Simulation summary

Y at the Σ7 symmetric tilt grain boundary of bcc Mo with boundary plane (321) and tilt axis [-111], areal solute density 1/0.93 nm⁻²; DFT (r2SCAN) (remark: this method missed its lab check); ΔE_seg for the most stable segregation site, bulk Mo substitutional reference (negative = attractive) -1.86 eV